Calculated properties

We ran r²SCAN on a (10-10)-oriented hexagonal Ti3Co2Cu3 surface [P-62m, hexagonal] (16.8 Å thick layer) and found that its N(E) within ~0.2 eV of E_F is 0.704 states/eV per atom.
We ran LDA on a (001)-oriented monoclinic Ti5O2 surface [C2/c, monoclinic] (5.4 Å thick layer) and found that its N(E) within ~0.2 eV of E_F is 0.993 states/eV per atom.
When a (001)-oriented orthorhombic CrIrCo2 surface [Cmcm, orthorhombic] (6.0 Å thick layer) is calculated with r²SCAN (remark: doubtful), the N(E) within ~0.2 eV of E_F is 1.065 states/eV per atom, the near-E_F spin polarization is -11.16 % and the largest atomic spin magnetic moment is 2.479 Bohr magnetons.
When Sc2CoSiGe [C2/m] is calculated with GAM, the N(E) within ~0.2 eV of E_F is 0.673 states/eV per atom.
We ran LDA on Hf2Ta3 [C2/m] and found that its N(E) within ~0.2 eV of E_F is 1.251 states/eV per atom.
We ran AM05 on a (10-10) film of Sc2FeCo3 (thickness t ≈ 8 Å (ordered-cell indices)) and found that its N(E) within ~0.2 eV of E_F is 1.256 states/eV per atom, its near-E_F spin polarization is -46.21 % and its largest atomic spin magnetic moment is 2.010 Bohr magnetons.
We ran LDA on a (11-20) film of LaCrAs2 (roughly 8 angstroms thick, using the ordered phase's crystallographic axes, outermost lanthanum atoms replaced by yttrium) and found that its N(E) within ~0.2 eV of E_F is 0.563 states/eV per atom, its near-E_F spin polarization is 3.79 % and its largest atomic spin magnetic moment is 3.960 Bohr magnetons.
We ran HSE06 on a (0001) film of Ti2VMo2 (roughly 14 angstroms thick, using the ordered phase's crystallographic axes, outermost titanium atoms replaced by niobium) and found that its N(E) within ~0.2 eV of E_F is 0.852 states/eV per atom.
When a (110)-oriented monoclinic SrY4Se5 surface [C2/m, monoclinic] (7.7 Å thick layer) is calculated with HSE06, the N(E) within ~0.2 eV of E_F is 0.438 states/eV per atom.
When a (010)-oriented orthorhombic Ag5Al surface [Cmmm, orthorhombic] (18.1 Å thick layer) is calculated with SOGGA (remark: doubtful), the N(E) within ~0.2 eV of E_F is 0.307 states/eV per atom.
We ran TM on a (001) film of Au3Ag4 (~12 Å thick, outermost Ag replaced by Hg) and found that its N(E) within ~0.2 eV of E_F is 0.280 states/eV per atom.
We ran vdW-DF-C09 on the (0001) surface of Cr3N2 [R-3c] (4.7 Å film) and found that its N(E) within ~0.2 eV of E_F is 0.752 states/eV per atom.
We ran HSE06 on a sheet of tetragonal Ni5GaSe2 [I4/mmm, tetragonal] (layer count 1) and found that its N(E) within ~0.2 eV of E_F is 0.283 states/eV per atom.
We ran HSE06 on the (110) surface of ScZr4In5 [P4/mmm] (8.8 Å film) and found that its N(E) within ~0.2 eV of E_F is 0.778 states/eV per atom.
We ran r²SCAN on orthorhombic Co4PtNi [Pmm2, orthorhombic] and found that its N(E) within ~0.2 eV of E_F is 0.867 states/eV per atom, its near-E_F spin polarization is -68.37 % and its largest atomic spin magnetic moment is 2.056 Bohr magnetons.
We ran LDA on orthorhombic W6Mo [Fmmm, orthorhombic] and found that its N(E) within ~0.2 eV of E_F is 0.514 states/eV per atom.
We ran r²SCAN on a (11-20)-oriented hexagonal Ti4SnC2Se surface [P-6m2, hexagonal] (8.0 Å thick layer) and found that its N(E) within ~0.2 eV of E_F is 0.482 states/eV per atom.
When a (10-11)-oriented hexagonal Y3Pd3Ag2 surface [P63/mcm, hexagonal] (6.6 Å thick layer) is calculated with HSE06, the N(E) within ~0.2 eV of E_F is 0.492 states/eV per atom.
We ran HSE06 on a (100)-oriented monoclinic Pt2Pd2Ni5 surface [C2/m, monoclinic] (10.4 Å thick layer) and found that its N(E) within ~0.2 eV of E_F is 0.294 states/eV per atom, its near-E_F spin polarization is -31.09 % and its largest atomic spin magnetic moment is 1.307 Bohr magnetons.
When tetragonal Pd2ZnIn2 [P4/mbm, tetragonal] is calculated with rev-vdW-DF2, the N(E) within ~0.2 eV of E_F is 0.253 states/eV per atom.
When monoclinic La3Co2Ge4 [C2/m, monoclinic] is calculated with PBEsol, the N(E) within ~0.2 eV of E_F is 0.589 states/eV per atom, the Hill-averaged shear modulus G_H is 49.93 GPa, the VRH Young's modulus is 126.7 GPa, the ν (Hill average) is 0.269, the longitudinal sound velocity v_l (polycrystalline) is 4.605 km/s and the v_t (polycrystal) is 2.588 km/s.
When rhombohedral ScZr2Rh4Zn [R-3m, rhombohedral] is calculated with r²SCAN, the N(E) within ~0.2 eV of E_F is 0.587 states/eV per atom.
When a (0001)-oriented rhombohedral Ag4CuS2 surface [R-3m, rhombohedral] (14.2 Å thick layer) is calculated with r²SCAN, the N(E) within ~0.2 eV of E_F is 0.410 states/eV per atom.
When tetragonal Au2PdSn [I-4m2, tetragonal] is calculated with r²SCAN+SOC, the N(E) within ~0.2 eV of E_F is 0.425 states/eV per atom and the Fermi-surface average of v_F is 7.491 10⁵ m/s.
We ran optPBE-vdW on a (100)-oriented orthorhombic Co5Ag3 surface [Imm2, orthorhombic] (6.6 Å thick layer) and found that its N(E) within ~0.2 eV of E_F is 1.147 states/eV per atom, its near-E_F spin polarization is -69.04 % and its largest atomic spin magnetic moment is 1.849 Bohr magnetons.
When the (10-10) surface of HfOsAs [P-62m] (16.9 Å film) is calculated with PBEsol, the N(E) within ~0.2 eV of E_F is 0.514 states/eV per atom.
We ran HSE12s on tetragonal Au2In [I4/mcm, tetragonal] and found that its N(E) within ~0.2 eV of E_F is 0.241 states/eV per atom.
We ran r²SCAN+rVV10 on a (001)-oriented monoclinic V4W5 surface [C2/m, monoclinic] (19.5 Å thick layer) and found that its N(E) within ~0.2 eV of E_F is 0.774 states/eV per atom.
When the (10-10) surface of La6In2Sb [P-62m] (22.6 Å film) is calculated with r²SCAN, the N(E) within ~0.2 eV of E_F is 1.355 states/eV per atom.
When the (100) surface of Zr3GeO [Cmcm] (5.3 Å film) is calculated with r²SCAN, the N(E) within ~0.2 eV of E_F is 0.548 states/eV per atom.
When a (311)-oriented β1-Ni3Si surface (4.2 Å thick layer) is calculated with LDA, the N(E) within ~0.2 eV of E_F is 1.001 states/eV per atom.
When a (101)-oriented tetragonal Sc3Ru2Au surface [P4/mmm, tetragonal] (12.3 Å thick layer) is calculated with optB88-vdW, the N(E) within ~0.2 eV of E_F is 0.549 states/eV per atom.